First-principles data

| Compound | Case | Theory | Remark | Result |
|---|---|---|---|---|
| P_1 on clean ZrN(100) | - | RPBE | the same calculation in r2SCAN+rVV10 missed its lab check on barriers; the program warned about an electronic state | E_a for hopping along the fast-diffusion direction 1.190 eV |
| the aqueous cleavage of the Si-O bond of Si(C6H5)(OH)2-OSiH3 (a cluster model of a low-k film or a silane's monolayer) by water (helped by H3PO4) | 3 further explicit waters, etchant at 1 mol/L, associative path | PBE0-D3(BJ)/SMD//B3LYP-D4 | this method missed its lab check | Gibbs free energy of association of the separated reactants into the reactant complex at 25 °C 13.0 kJ/mol; Gibbs energy of activation Δ‡G for TS1 measured from the isolated reactants (formation of the Si-O bond, 25 °C) 75.0 kJ/mol; ΔG(INT1, adduct) at 25 °C relative to separated reactants 63.2 kJ/mol; ΔG(separated reactants → adduct Int2) at 25 °C 79.1 kJ/mol; G(product complex) − G(separated reactants) at 25 °C 27.5 kJ/mol |